Relaxed structures from a DFT study of Mg on In's site near the interface of amorphous HfO2 on amorphous In3GaZn2O8

They can include metastable forms and reference structures, such as a clean host or a free molecule. Learned potentials proposed many of the starting structures, and made any amorphous part.

A periodic cell (Ga10Hf40In29MgO160Zn20, net moment 1 μB), relaxed in r2SCAN:
260
Lattice="11 0 0 0 11 0 0 0 26.6804" pbc="T T T"
In 1.782 9.208 0.236
O 4.372 5.765 0.3
O 4.062 0.188 0.554
Ga 0.833 4.03 0.746
O 3.558 8.286 0.689
O 10.487 5.378 0.901
Zn 4.835 1.895 1.134
O 0.402 7.787 1.137
Mg 9.73 1.903 1.223
O 6.788 9.998 1.173
O 7.016 5.284 1.393
Zn 6.856 7.349 1.428
O 8.801 7.455 1.65
In 9.842 9.379 1.776
O 0.851 10.25 1.845
O 1.952 5.053 1.94
O 0.539 2.626 1.961
In 4.799 9.637 1.98
In 3.702 6.525 2.083
In 8.867 5.27 2.344
Zn 7.259 0.378 2.425
O 6.379 2.217 2.431
Zn 5.915 4.079 2.4
Ga 0.757 6.438 2.404
O 9.218 0.28 2.465
In 1.796 1.009 2.456
O 3.514 2.215 2.598
O 5.388 7.672 2.739
O 9.104 3.196 2.795
O 3.138 10.421 3.192
O 2.155 7.307 3.275
Zn 3.008 3.91 3.37
O 4.635 5.049 3.43
O 5.792 10.725 3.632
O 10.524 5.888 3.652
Zn 4.332 0.936 3.942
O 10.398 9.07 3.909
In 1.623 9.167 3.882
Zn 7.694 2.457 3.953
In 10.929 3.499 4.025
O 7.895 5.651 4.236
O 0.642 1.331 4.308
In 9.931 0.088 4.552
In 5.768 6.606 4.653
In 9.242 7.396 4.657
O 8.008 0.715 4.945
O 1.815 3.972 4.853
O 7.283 8.122 4.868
In 6.636 9.944 5.412
O 3.481 1.408 5.548
O 7.008 3.111 5.658
O 9.752 3.711 5.699
O 3.865 6.911 5.756
Ga 8.047 4.677 5.865
O 1.885 9.132 5.941
In 1.518 1.31 6.284
In 2.592 5.287 6.281
O 6.288 5.505 6.348
O 10.701 0.071 6.547
O 4.754 9.724 6.452
O 9.859 7.987 6.551
Ga 3.433 8.425 6.701
Ga 4.23 0.442 6.944
Zn 5.459 3.591 6.865
In 7.62 1.474 6.954
Zn 0.292 9.187 7.028
O 7.516 10.397 7.248
O 5.563 1.58 7.442
O 3.789 4.207 7.533
O 8.746 5.369 7.478
O 0.971 5.598 7.49
In 10.523 4.041 7.712
O 2.687 0.376 7.912
Ga 9.095 7.12 7.941
O 0.82 2.346 7.973
O 9.055 2.343 8.115
Zn 6.438 6.035 8.161
O 2.998 8.084 8.505
In 10.286 0.59 8.59
O 6.339 4.046 8.792
O 7.5 7.618 8.757
O 0.507 9.762 8.911
Zn 1.372 6.708 9.034
In 7.018 9.736 9.134
O 10.35 7.051 9.293
Zn 2.079 2.052 9.421
Zn 5.413 1.338 9.456
In 2.614 9.946 9.512
In 4.338 4.445 9.576
O 4.912 10.412 9.622
O 7.273 1.169 9.753
In 8.004 3.353 9.788
O 10.02 4.269 9.828
O 5.329 6.382 9.771
O 9.061 10.044 9.77
O 3.973 2.448 9.923
O 2.665 5.649 10.208
Ga 10.495 8.799 10.299
O 10.432 1.243 10.535
In 3.748 7.371 10.664
O 2.284 0.529 10.783
Ga 9.767 5.934 10.803
O 1.264 7.914 10.757
In 6.977 7.086 11.037
O 1.635 3.022 11.208
O 7.971 5.279 11.178
O 6.575 9.105 11.167
In 8.551 0.582 11.292
O 9.13 7.681 11.362
In 10.599 3.072 11.642
O 3.464 9.161 11.603
Ga 5.088 10.145 11.594
O 8.486 2.71 11.801
Zn 0.738 0.391 11.875
In 3.546 1.958 11.976
O 4.036 4.092 12.102
In 2.035 4.864 12.09
O 10.809 9.694 12.095
O 10.857 5.276 12.187
O 5.409 0.906 12.253
O 5.242 6.826 12.469
In 1.36 8.348 12.806
Zn 8.072 4.261 12.918
In 9.117 8.799 13.139
O 8.043 10.684 13.053
O 10.781 1.502 13.172
Ga 4.974 5.163 13.222
O 2.26 6.495 13.444
O 2.589 0.997 13.593
O 5.167 9.859 13.669
O 6.395 4.162 13.767
O 1.202 3.904 13.943
O 10.678 7.573 13.945
Zn 5.803 8.034 13.947
O 7.661 7.671 14.029
Hf 6.345 0.413 14.21
O 9.249 4.643 14.398
Hf 0.065 5.654 14.384
Zn 3.36 10.374 14.363
Zn 9.765 0.705 14.701
Hf 1.162 2.046 14.688
O 2.238 8.779 14.721
O 4.322 5.316 14.98
O 5.202 1.947 15.067
O 8.065 0.408 15.409
Hf 3.111 6.962 15.381
O 0.459 10.931 15.395
Zn 8.303 6.72 15.528
O 10.407 2.411 15.678
Hf 5.819 3.914 15.729
O 4.878 7.978 15.667
O 1.521 5.832 15.94
O 2.456 2.397 16.219
O 5.819 10.764 16.162
O 7.49 2.812 16.341
O 10.025 5.987 16.259
O 3.092 10.746 16.317
Hf 9.257 3.89 16.38
O 6.962 5.456 16.355
Hf 1.353 9.736 16.662
Hf 4.331 1.234 16.819
O 7.646 7.949 17.035
Hf 5.809 8.934 17.178
Hf 7.786 0.928 17.313
O 4.668 3.418 17.321
O 2.5 7.828 17.322
O 10.798 8.305 17.402
O 0.121 4.099 17.59
Hf 0.633 6.434 17.679
O 9.478 10.672 17.675
Hf 1.999 3.325 17.902
O 9.227 2.063 18.247
O 8.621 4.644 18.183
O 5.931 1.279 18.291
Hf 7.074 6.016 18.323
Hf 9.028 8.798 18.345
O 5.303 7.376 18.405
O 4.497 9.886 18.529
O 7.22 10.031 18.51
O 1.278 10.658 18.491
O 3.348 1.897 18.666
O 2.191 5.168 18.738
O 0.878 2.13 19.132
Hf 10.471 0.549 19.229
O 5.984 4.809 19.338
Hf 3.602 8.136 19.335
Hf 5.227 3 19.402
Hf 10.033 3.665 19.387
O 10.676 5.875 19.491
O 8.346 7.163 19.474
O 1.486 7.71 19.755
Hf 5.915 10.707 20.023
Hf 2.487 0.663 20.068
O 9.968 9.454 20.063
O 6.803 2.403 20.482
Hf 1.535 5.767 20.636
O 4.503 1.031 20.704
O 9.777 1.931 20.683
O 8.692 4.481 20.688
O 3.641 6.584 20.66
O 2.736 9.702 20.739
O 5.124 9.035 20.902
O 0.627 0.171 21.005
O 0.452 4.008 21.004
O 4.273 3.669 21.114
Hf 9.325 6.305 21.113
Hf 0.73 9.06 21.202
O 7.375 10.65 21.353
O 2.281 1.887 21.738
Hf 7.5 3.456 21.944
O 0.121 6.954 21.894
Hf 0.261 2.161 22.029
O 8.078 7.56 22.059
Hf 4.394 5.464 22.2
O 6.415 5.157 22.348
O 2.279 5.59 22.52
Hf 4.148 2.129 22.594
Hf 3.962 9.101 22.564
Hf 8.313 9.489 22.562
O 2.01 8.537 22.83
O 10.328 9.365 22.86
O 4.312 0.011 23.093
O 8.861 5.312 23.056
O 6.226 2.268 23.234
O 8.927 2.598 23.23
O 4.843 7.326 23.254
O 4.051 3.986 23.605
O 0.244 0.852 23.677
O 0.459 3.357 23.734
Hf 7.256 6.535 23.758
Hf 1.354 6.829 23.811
O 7.244 8.627 24.105
O 8.586 10.809 24.187
O 3.157 1.79 24.536
Hf 7.614 1.653 24.57
Hf 9.716 4.195 24.563
Hf 10.628 10.222 24.722
O 3.829 9.181 24.84
O 5.757 5.682 24.94
O 10.965 5.832 24.91
O 2.843 6.276 25.011
Hf 1.148 2.016 25.128
Hf 4.109 0.118 25.203
O 0.56 8.349 25.236
O 6.135 0.285 25.28
O 8.443 6.178 25.445
O 8.033 3.398 25.484
Hf 3.881 4.326 25.579
Hf 4.542 7.349 25.558
O 1.434 10.964 25.734
Hf 7.368 9.725 25.915
O 10.651 3.06 26.176
O 9.304 9.048 26.215
O 9.98 0.541 26.326
O 2.199 3.49 26.274
Zn 6.766 4.62 26.285
Hf 10.065 7.05 26.324
O 5.246 3.16 26.436
O 6.246 8.056 26.376
O 8.508 0.779 26.486

A periodic cell (Ga10Hf40In29MgO160Zn20, net moment 1 μB), relaxed in r2SCAN:
260
Lattice="11 0 0 0 11 0 0 0 26.6804" pbc="T T T"
O 4.356 5.741 0.317
In 1.786 9.182 0.264
O 4.117 0.193 0.585
O 3.578 8.294 0.696
Ga 0.788 4.063 0.752
O 10.451 5.466 0.914
Mg 9.731 1.832 1.05
Zn 4.842 1.893 1.122
O 0.347 7.818 1.154
O 6.811 9.965 1.242
O 7.032 5.387 1.394
Zn 6.877 7.479 1.546
In 9.855 9.411 1.795
O 0.885 10.269 1.844
O 1.919 5.084 1.93
O 0.517 2.648 1.965
In 4.792 9.67 2.003
In 3.689 6.552 2.076
O 8.714 7.61 2.218
Zn 7.268 0.465 2.335
Zn 5.88 4.133 2.289
O 9.239 0.318 2.446
In 1.79 1.042 2.443
O 6.357 2.271 2.448
In 8.849 5.272 2.372
Ga 0.723 6.458 2.413
O 3.503 2.239 2.593
O 9.093 3.207 2.8
O 5.332 7.714 2.807
O 3.135 10.462 3.223
Zn 2.989 3.939 3.34
O 2.13 7.341 3.254
O 4.622 5.063 3.405
O 5.798 10.794 3.622
O 10.521 5.863 3.666
Zn 4.329 0.988 3.945
Zn 7.673 2.489 3.947
In 1.631 9.199 3.886
O 10.452 9.163 3.948
In 10.916 3.523 4.006
O 0.658 1.347 4.308
O 7.858 5.647 4.256
In 9.924 0.156 4.527
In 9.147 7.477 4.497
In 5.732 6.593 4.673
O 1.809 3.99 4.833
O 8.001 0.732 4.937
O 7.203 8.111 4.984
In 6.604 9.975 5.389
O 3.473 1.422 5.562
O 7.006 3.11 5.668
O 9.748 3.695 5.697
O 3.822 6.906 5.758
Ga 8.04 4.681 5.862
O 1.871 9.161 5.944
In 1.511 1.293 6.285
In 2.578 5.27 6.289
O 6.25 5.483 6.359
O 4.729 9.732 6.436
O 10.678 0.083 6.529
O 9.829 7.949 6.451
Ga 3.411 8.432 6.695
Zn 5.449 3.587 6.873
Ga 4.218 0.444 6.955
In 7.616 1.479 6.951
Zn 0.226 9.174 6.969
O 7.495 10.405 7.23
O 5.558 1.577 7.439
O 3.772 4.192 7.542
O 8.722 5.35 7.484
O 0.962 5.587 7.498
In 10.512 4.033 7.703
O 2.672 0.369 7.916
Ga 9.089 7.117 7.875
O 0.816 2.34 7.961
O 9.054 2.336 8.112
Zn 6.447 6.026 8.16
O 2.993 8.079 8.494
In 10.285 0.588 8.582
O 7.505 7.617 8.727
O 6.332 4.034 8.798
O 0.481 9.748 8.862
Zn 1.367 6.711 9.03
In 7.009 9.723 9.111
O 10.332 7.055 9.251
Zn 2.075 2.042 9.411
Zn 5.414 1.331 9.458
In 2.583 9.924 9.508
In 4.335 4.438 9.583
O 4.912 10.407 9.602
O 7.274 1.177 9.748
In 8.003 3.349 9.788
O 10.021 4.262 9.816
O 5.335 6.375 9.766
O 9.049 10.048 9.752
O 3.967 2.438 9.912
O 2.666 5.656 10.205
Ga 10.477 8.795 10.271
O 10.432 1.239 10.528
In 3.766 7.361 10.671
O 1.251 7.933 10.727
O 2.272 0.516 10.77
Ga 9.77 5.931 10.776
In 6.984 7.079 11.033
O 6.567 9.092 11.142
O 1.638 3.019 11.194
O 7.977 5.273 11.168
In 8.549 0.579 11.285
O 9.133 7.677 11.341
In 10.602 3.069 11.642
O 3.462 9.156 11.581
Ga 5.088 10.139 11.581
O 8.49 2.707 11.798
Zn 0.735 0.388 11.877
In 3.545 1.952 11.964
O 4.045 4.09 12.083
In 2.038 4.856 12.086
O 10.802 9.691 12.076
O 5.407 0.9 12.235
O 10.86 5.277 12.167
O 5.246 6.821 12.46
In 1.357 8.343 12.788
Zn 8.082 4.261 12.918
O 8.034 10.668 13.034
In 9.12 8.792 13.127
O 10.785 1.501 13.169
Ga 4.978 5.157 13.218
O 2.272 6.496 13.419
O 2.594 0.994 13.578
O 5.172 9.852 13.648
O 6.402 4.162 13.76
O 1.205 3.901 13.93
O 10.681 7.568 13.928
Zn 5.811 8.03 13.946
O 7.668 7.651 14.009
Hf 6.353 0.405 14.206
O 9.262 4.633 14.394
Hf 0.069 5.651 14.379
Zn 3.368 10.371 14.353
Zn 9.783 0.706 14.712
Hf 1.174 2.042 14.69
O 2.248 8.775 14.697
O 4.328 5.313 14.973
O 5.219 1.942 15.061
O 8.076 0.407 15.397
Hf 3.121 6.968 15.372
O 0.481 10.934 15.383
Zn 8.308 6.72 15.527
O 10.425 2.411 15.681
Hf 5.836 3.909 15.729
O 4.892 7.975 15.664
O 1.526 5.839 15.925
O 5.831 10.749 16.145
O 2.473 2.395 16.211
O 7.508 2.81 16.337
O 10.033 5.982 16.253
O 3.109 10.74 16.302
Hf 9.274 3.892 16.391
O 6.977 5.45 16.359
Hf 1.368 9.733 16.66
Hf 4.35 1.224 16.817
O 7.665 7.949 17.026
Hf 5.826 8.931 17.181
Hf 7.811 0.928 17.312
O 4.688 3.412 17.319
O 2.516 7.829 17.304
O 10.816 8.298 17.388
O 0.139 4.103 17.59
Hf 0.65 6.429 17.678
O 9.504 10.673 17.662
Hf 2.018 3.318 17.9
O 8.638 4.638 18.194
O 5.953 1.271 18.275
O 9.245 2.061 18.254
Hf 7.088 6.009 18.331
Hf 9.05 8.798 18.339
O 5.325 7.37 18.404
O 4.521 9.887 18.525
O 7.247 10.032 18.508
O 1.308 10.659 18.475
O 3.373 1.887 18.66
O 2.212 5.163 18.729
O 0.898 2.128 19.119
Hf 10.502 0.545 19.226
O 6.006 4.795 19.347
Hf 3.622 8.138 19.338
Hf 5.251 2.98 19.406
Hf 10.056 3.66 19.404
O 10.695 5.864 19.495
O 8.364 7.162 19.473
O 1.505 7.699 19.735
O 10.017 9.454 20.033
Hf 5.954 10.708 20.037
Hf 2.529 0.649 20.07
O 6.839 2.362 20.461
Hf 1.56 5.758 20.627
O 4.533 1.016 20.708
O 9.82 1.921 20.694
O 8.722 4.469 20.716
O 3.661 6.584 20.657
O 2.761 9.682 20.725
O 5.159 9.039 20.898
O 0.666 0.162 20.991
O 0.486 3.999 21.014
O 4.317 3.645 21.123
Hf 9.34 6.308 21.122
Hf 0.755 9.055 21.193
O 7.399 10.648 21.389
O 2.314 1.9 21.706
Hf 7.514 3.401 21.947
O 0.151 6.95 21.886
Hf 0.316 2.143 22.041
O 8.099 7.592 22.059
Hf 4.445 5.444 22.18
O 6.46 5.124 22.351
O 2.315 5.561 22.507
Hf 4.156 2.12 22.639
Hf 4.007 9.072 22.575
Hf 8.334 9.506 22.619
O 2.052 8.513 22.819
O 10.347 9.376 22.845
O 4.231 0.008 23.1
O 8.896 5.356 23.062
O 6.222 2.243 23.226
O 4.938 7.282 23.21
O 8.923 2.571 23.253
O 0.407 0.782 23.644
O 4.095 4.005 23.619
Hf 7.27 6.551 23.74
O 0.439 3.287 23.78
Hf 1.417 6.807 23.783
O 7.287 8.636 24.158
O 8.654 10.824 24.272
Hf 9.707 4.177 24.534
Hf 7.578 1.642 24.641
O 3.169 1.845 24.574
Hf 10.716 10.233 24.721
O 3.962 9.101 24.777
O 0.012 5.817 24.872
O 5.808 5.705 24.961
O 2.887 6.258 25.008
Hf 3.976 0.069 25.204
O 6.085 0.235 25.236
Hf 1.064 1.95 25.223
O 0.576 8.33 25.219
O 7.987 3.463 25.424
O 8.481 6.259 25.45
Hf 3.835 4.291 25.587
Hf 4.612 7.322 25.578
O 1.836 10.783 25.574
Hf 7.373 9.78 25.956
O 10.634 0.666 26.225
O 10.576 3.183 26.206
Hf 10.145 7.046 26.228
O 2.155 3.462 26.308
Zn 6.781 4.668 26.303
O 9.338 9.077 26.331
O 5.255 3.224 26.503
O 6.278 8.067 26.451
O 8.222 0.892 26.576

A periodic cell (Ga10Hf40In29MgO160Zn20, charge +1), relaxed in r2SCAN:
260
Lattice="11 0 0 0 11 0 0 0 26.6804" pbc="T T T"
O 8.026 0.937 0.005
O 5.245 3.33 0.007
O 4.342 5.775 0.344
In 1.773 9.178 0.276
O 4.149 0.148 0.572
Ga 0.771 4.068 0.748
O 3.575 8.308 0.704
Mg 9.743 1.777 0.942
O 10.415 5.464 0.919
Zn 4.769 1.854 1.113
O 0.33 7.815 1.161
O 6.854 9.857 1.283
O 7.041 5.47 1.397
Zn 6.885 7.546 1.589
In 9.832 9.415 1.816
Zn 7.268 0.618 1.935
O 1.896 5.09 1.932
O 0.876 10.262 1.858
O 0.471 2.662 1.962
Zn 5.732 4.153 1.961
In 4.779 9.675 2.032
In 3.661 6.576 2.102
O 8.713 7.623 2.28
O 9.224 0.336 2.416
In 1.735 1.055 2.449
O 6.323 2.293 2.413
In 8.817 5.256 2.41
Ga 0.693 6.454 2.421
O 3.454 2.234 2.58
O 5.313 7.73 2.833
O 9.043 3.215 2.883
O 3.112 10.478 3.232
Zn 2.988 3.95 3.333
O 4.635 5.045 3.34
O 2.095 7.346 3.271
O 5.792 10.845 3.56
O 10.503 5.855 3.682
Zn 4.313 1.003 3.925
Zn 7.556 2.441 3.924
In 1.605 9.21 3.892
In 10.895 3.533 4.005
O 10.432 9.194 3.972
O 0.633 1.364 4.313
O 7.854 5.664 4.306
In 9.882 0.194 4.502
In 9.128 7.497 4.51
In 5.738 6.551 4.648
O 1.805 3.989 4.833
O 7.966 0.742 4.962
O 7.171 8.098 5.03
In 6.584 9.99 5.322
O 3.468 1.455 5.549
O 7.019 3.103 5.705
O 9.774 3.706 5.737
O 3.831 6.896 5.753
Ga 8.079 4.658 5.865
O 1.866 9.16 5.948
In 1.5 1.306 6.273
In 2.584 5.269 6.274
O 6.217 5.437 6.375
O 4.71 9.753 6.394
O 10.659 0.101 6.526
O 9.836 7.945 6.458
Ga 3.415 8.432 6.676
Ga 4.212 0.458 6.926
Zn 5.468 3.585 6.864
In 7.628 1.451 6.98
Zn 0.215 9.196 6.955
O 7.43 10.392 7.216
O 5.545 1.606 7.432
O 3.798 4.189 7.532
O 8.699 5.352 7.502
O 0.994 5.574 7.524
In 10.52 4.037 7.726
O 2.675 0.387 7.904
Ga 9.091 7.119 7.876
O 0.819 2.343 7.969
O 9.06 2.334 8.134
Zn 6.468 6.016 8.167
O 3.005 8.079 8.487
In 10.314 0.599 8.589
O 7.509 7.609 8.733
O 6.331 4.028 8.805
O 0.491 9.751 8.861
Zn 1.371 6.72 9.04
In 7.006 9.712 9.104
O 10.338 7.053 9.248
Zn 2.083 2.041 9.408
Zn 5.409 1.326 9.453
In 2.598 9.932 9.484
In 4.345 4.438 9.594
O 4.903 10.408 9.6
O 7.268 1.173 9.733
O 9.052 10.055 9.742
In 8.005 3.358 9.793
O 10.027 4.267 9.825
O 5.352 6.367 9.769
O 3.968 2.439 9.91
O 2.674 5.66 10.206
Ga 10.482 8.806 10.266
O 10.445 1.232 10.55
In 3.784 7.365 10.658
O 1.238 7.914 10.723
O 2.272 0.515 10.758
Ga 9.779 5.94 10.784
In 6.991 7.081 11.053
O 6.561 9.094 11.132
O 1.64 3.012 11.201
O 7.989 5.278 11.178
In 8.543 0.578 11.275
O 9.143 7.69 11.338
In 10.603 3.077 11.65
O 3.451 9.152 11.573
Ga 5.081 10.138 11.582
O 8.491 2.705 11.793
Zn 0.761 0.405 11.899
In 3.555 1.957 11.963
O 4.051 4.092 12.079
In 2.043 4.854 12.088
O 10.833 9.697 12.079
O 5.408 0.9 12.228
O 10.866 5.275 12.17
O 5.248 6.822 12.46
In 1.368 8.332 12.787
Zn 8.084 4.257 12.924
O 8.049 10.668 13.033
In 9.136 8.794 13.132
O 10.769 1.495 13.178
Ga 4.982 5.158 13.221
O 2.273 6.486 13.424
O 2.566 0.971 13.545
O 5.172 9.853 13.639
O 6.402 4.153 13.758
O 1.2 3.882 13.929
O 10.686 7.561 13.928
Zn 5.816 8.031 13.948
O 7.673 7.643 13.991
Hf 6.354 0.405 14.212
O 9.272 4.615 14.395
Hf 0.074 5.643 14.387
Zn 3.37 10.364 14.353
Zn 9.774 0.687 14.711
Hf 1.186 2.023 14.701
O 2.251 8.769 14.694
O 4.335 5.31 14.976
O 5.212 1.935 15.056
O 8.074 0.384 15.403
Hf 3.124 6.965 15.377
O 0.484 10.942 15.383
Zn 8.309 6.727 15.524
O 10.405 2.403 15.661
Hf 5.837 3.901 15.731
O 4.896 7.975 15.66
O 1.526 5.837 15.928
O 5.828 10.745 16.14
O 2.469 2.394 16.212
O 7.507 2.794 16.334
O 10.026 5.976 16.256
O 3.106 10.745 16.29
Hf 9.259 3.898 16.407
O 7.003 5.429 16.357
Hf 1.37 9.729 16.666
Hf 4.358 1.214 16.827
O 7.667 7.942 17.023
Hf 5.828 8.928 17.181
Hf 7.819 0.92 17.318
O 4.694 3.399 17.318
O 2.518 7.832 17.3
O 10.819 8.296 17.384
O 0.138 4.085 17.581
Hf 0.656 6.431 17.687
O 9.512 10.669 17.665
Hf 2.023 3.314 17.91
O 9.258 2.061 18.242
O 8.637 4.632 18.211
O 5.966 1.263 18.281
Hf 7.083 6.014 18.33
Hf 9.054 8.793 18.341
O 5.327 7.362 18.397
O 4.523 9.886 18.515
O 7.253 10.025 18.503
O 1.318 10.656 18.47
O 3.382 1.879 18.662
O 2.21 5.162 18.727
O 0.907 2.122 19.124
Hf 10.514 0.537 19.23
O 6.01 4.786 19.339
Hf 3.623 8.132 19.339
Hf 5.262 2.967 19.418
Hf 10.064 3.653 19.418
O 10.693 5.854 19.494
O 8.362 7.156 19.473
O 1.502 7.69 19.727
O 10.03 9.45 20.026
Hf 5.966 10.696 20.042
Hf 2.545 0.641 20.079
O 6.848 2.358 20.48
Hf 1.562 5.755 20.634
O 4.55 1.009 20.708
O 9.83 1.912 20.695
O 8.732 4.455 20.736
O 3.659 6.578 20.657
O 2.767 9.668 20.718
O 5.165 9.025 20.88
O 0.681 0.154 20.989
O 0.501 3.991 21.01
O 4.328 3.633 21.132
Hf 9.337 6.304 21.126
Hf 0.757 9.05 21.199
O 7.41 10.64 21.393
O 2.333 1.894 21.711
O 0.151 6.941 21.887
Hf 0.337 2.132 22.041
Hf 7.527 3.38 21.979
O 8.112 7.612 22.06
Hf 4.446 5.431 22.183
O 6.463 5.107 22.354
O 2.319 5.553 22.513
Hf 4.015 9.049 22.562
Hf 8.35 9.525 22.645
Hf 4.178 2.113 22.654
O 2.06 8.492 22.811
O 10.358 9.391 22.849
O 8.889 5.364 23.072
O 4.207 10.99 23.079
O 4.985 7.265 23.178
O 6.23 2.237 23.266
O 8.93 2.555 23.285
O 0.446 0.777 23.64
O 4.112 4.004 23.64
Hf 7.251 6.566 23.706
O 0.464 3.284 23.768
Hf 1.417 6.8 23.79
O 7.3 8.642 24.169
O 8.67 10.841 24.325
Hf 9.728 4.154 24.514
O 3.219 1.841 24.602
Hf 7.566 1.637 24.727
O 3.983 9.063 24.742
Hf 10.746 10.249 24.744
O 0.002 5.816 24.872
O 5.801 5.719 24.978
O 2.9 6.25 25.009
Hf 3.984 0.027 25.182
O 6.071 0.183 25.185
Hf 1.107 1.948 25.217
O 0.575 8.32 25.223
O 8 3.486 25.439
O 8.45 6.29 25.457
O 1.894 10.722 25.536
Hf 3.852 4.312 25.609
Hf 4.607 7.325 25.601
Hf 7.384 9.786 25.952
O 10.751 0.686 26.213
O 10.587 3.183 26.186
Hf 10.139 7.047 26.23
O 2.164 3.482 26.311
Zn 6.968 4.857 26.266
O 9.348 9.089 26.349
O 6.285 8.08 26.461
